Calculated properties

Calculations on L12 HfRh3 with r2SCAN+SOC yield an electronic DOS in a window of about ±0.4 eV centered on the Fermi energy of 0.852 states/eV per atom.
Calculations on HfTaV4 in R-3m with PBEsol (remark: doubtful) yield an electronic DOS in a window of about ±0.4 eV centered on the Fermi energy of 1.454 states/eV per atom.